{"compound": "Ru₅La₂Si₄", "space_group": "No. 69", "method": "DFT-PBEsol", "E_form [eV/atom]": -0.76}
{"compound": "Zn₃S₂Se", "space_group": "No. 115", "method": "DFT-r2SCAN", "unit-cell edge length a [angstrom]": 3.879, "lattice constant c [angstrom]": 16.42}
{"compound": "Na2Li2CaBi2", "space_group": "R-3m", "method": "DFT-r2SCAN", "unit-cell edge length a [angstrom]": 4.945, "lattice constant c [angstrom]": 26.32}
{"compound": "MgLiKO₂", "space_group": "No. 12", "method": "DFT (LDA)", "theoretical minimum direct band gap [eV]": 3.500}
{"compound": "NiMn₃Se₆", "space_group": "No. 148", "method": "PBEsol+DMFT", "maximum PM-phase persistent d-shell moment [μB]": 3.130, "maximum short-time (τ = 0) d-shell moment [μB]": 3.386}
{"compound": "Bi₂Pd₄InSb", "space_group": "No. 44", "method": "DFT-r2SCAN", "avg. distance from Bi to its 6 NNs [angstrom]": 2.815}
{"compound": "ordered In₀.₅Al₀.₅N", "space_group": "No. 156", "system": "neutral N vacancy (V_N) (next to 3 Al and 1 In), 36-site supercell, all Δμ = 0 relative to the elemental phases", "method": "DFT-HSE06", "remark": "doubtful: it includes the strain energy of another functional's geometry", "defect formation energy [eV]": 4.23}
{"compound": "ordered Mg₁.₅Zn₀.₅IrSi", "space_group": "No. 156", "system": "Mn atom occupying a Mg lattice site (Mn_Mg) (next to 4 Ir, 4 Mg and 3 Si), site fraction 1/12", "method": "PET-OMat-S (machine-learned potential)", "energy of substitution [eV]": 0.76}
{"compound": "ordered MoAs₀.₇₅P₀.₂₅", "space_group": "No. 6", "system": "Sb atom occupying an As lattice site (Sb_As) (site 1 of 3), site fraction 1/12", "method": "BEEF-vdW", "D(E) averaged from about 0.4 eV below to about 0.4 eV above EF [states/eV per atom]": 0.661}
{"compound": "α-TeO₂", "space_group": "No. 92", "system": "H atom occupying an O lattice site (H_O), site fraction 1/16", "method": "DFT-PBEsol", "cell spin magnetic moment [μB]": 1, "maximum atom-resolved spin moment [μB]": 0.119}
{"compound": "CrPd4", "space_group": "I4/m", "system": "(110) surface, 12.9 Å film", "method": "HISS", "remark": "not the ground state", "magnetic moment [Bohr magnetons per atom]": 0.84}
{"compound": "CuNb₂CS₂", "space_group": "No. 156", "system": "Ta atom occupying a Nb lattice site (Ta_Nb) (3-fold site), site fraction 1/8", "method": "DFT-r2SCAN", "energy of substitution [eV]": 0.12}
{"compound": "Al₂Sr₃As₄", "space_group": "No. 15", "system": "Cd atom occupying an Al lattice site (Cd_Al), site fraction 1/8", "method": "PET-OMat-S (machine-learned potential)", "energy of substitution [eV]": 1.02}
{"compound": "BiSb₂GaTe₆", "space_group": "No. 8", "system": "neutral Te vacancy (V_Te) (site 4 of 6), 30-site supercell, all Δμ = 0 relative to the elemental phases", "method": "PET-OMAD-S (machine-learned potential)", "remark": "doubtful: it includes the strain energy of another functional's geometry", "defect formation energy [eV]": 0.89}
{"compound": "CrHfP", "system": "slab cut parallel to the (001) plane, ~8 Å thick, outermost Hf replaced by Fe", "method": "DFT-r2SCAN", "remark": "doubtful", "D(E) averaged from about 0.2 eV below to about 0.2 eV above EF [states/eV per atom]": 0.434, "spin polarization around the Fermi energy [%]": 12.90, "maximum atom-resolved spin moment [μB]": 3.368}
{"compound": "GaPdRhTi", "space_group": "No. 119", "system": "In atom occupying a Ga lattice site (In_Ga), site fraction 1/8", "method": "DFT-PBEsol", "D(E) averaged from about 0.4 eV below to about 0.4 eV above EF [states/eV per atom]": 0.581}
{"compound": "Ti2Nb4N3", "space_group": "Cm", "system": "Sb substituting for Nb (site 3 of 3), 1 in 12", "method": "r2SCAN+SOC", "D(E) averaged from about 0.4 eV below to about 0.4 eV above EF [states/eV per atom]": 0.432}
{"compound": "SnPt₄", "space_group": "No. 87", "method": "MS0", "remark": "doubtful: it includes the strain energy of another functional's geometry", "E_form [eV/atom]": -0.21}
{"compound": "Ba4MgIn", "space_group": "P4/mmm", "system": "(110) surface, 12.0 Å film", "method": "DFT-PBEsol", "vacuum work function [eV]": 2.59}
{"compound": "CaPtGe", "space_group": "P-62m", "method": "rev-vdW-DF2", "theoretical energy gap [eV]": 0.00}
{"compound": "In₃Zr₂Sc", "space_group": "No. 65", "method": "PET-OMat-S (machine-learned potential)", "E_form [eV/atom]": -0.36}
{"compound": "GaPdO₂", "space_group": "No. 166", "method": "DFT-PBEsol", "lowest zone-centre optic mode frequency (negative when imaginary) [cm-1]": 137.6}
{"compound": "Fe₃LaCa₂O₉", "space_group": "No. 164", "method": "DFT-r2SCAN", "D(E) averaged from about 0.4 eV below to about 0.4 eV above EF [states/eV per atom]": 0.230, "spin polarization around the Fermi energy [%]": -18.23, "maximum atom-resolved spin moment [μB]": 3.396}
{"compound": "Au5Cu3", "space_group": "Cmmm", "method": "DFT-HSE06", "D(E) averaged from about 0.4 eV below to about 0.4 eV above EF [states/eV per atom]": 0.238}
{"compound": "BaAuIn2Ge", "space_group": "I4mm", "system": "neutral In-on-Au antisite, 25-atom cell, from the pure elements", "method": "BEEF-vdW", "remark": "doubtful: it includes the strain energy of another functional's geometry", "defect formation energy [eV]": 1.15}
{"compound": "Y₆SiTe₃S₂", "space_group": "No. 12", "system": "neutral Si on the Te site (Si_Te) (site 2 of 2), 36-site supercell", "method": "rev-vdW-DF2", "D(E) averaged from about 0.4 eV below to about 0.4 eV above EF [states/eV per atom]": 0.363}
{"compound": "AuCoS2", "space_group": "R-3m", "method": "DFT-r2SCAN", "unit-cell edge length a [angstrom]": 3.357, "lattice constant c [angstrom]": 20.69, "density ρ [g/cc]": 7.897, "nearest-neighbor distance averaged over all atoms [angstrom]": 2.263, "shortest interatomic distance d_min [angstrom]": 2.247}
{"compound": "Bi₂SnLa", "space_group": "No. 123", "system": "neutral Bi on the Sn site (Bi_Sn), 32-site supercell, all Δμ = 0 relative to the elemental phases", "method": "PET-OMAD-S (machine-learned potential)", "defect formation energy [eV]": 0.14}
{"compound": "Al₂Rh", "space_group": "No. 225", "method": "mBEEF", "D(E) averaged from about 0.4 eV below to about 0.4 eV above EF [states/eV per atom]": 0.433}
{"compound": "GaAl₃CoRuSc₃", "space_group": "No. 174", "method": "DFT (LDA)", "D(E) averaged from about 0.4 eV below to about 0.4 eV above EF [states/eV per atom]": 0.591}
{"compound": "Zr₄MgSe₈", "space_group": "No. 12", "system": "Te atom occupying a Se lattice site (Te_Se) (site 1 of 3), site fraction 1/16", "method": "DFT-r2SCAN", "D(E) averaged from about 0.4 eV below to about 0.4 eV above EF [states/eV per atom]": 0.402}
{"compound": "Sr4SnS5", "space_group": "I4/m", "method": "DFT-HSE06", "remark": "doubtful", "reflectivity at 589 nm [%]": 30.24, "refractive index n (λ = 589 nm)": 3.429, "k (589 nm)": 0.216}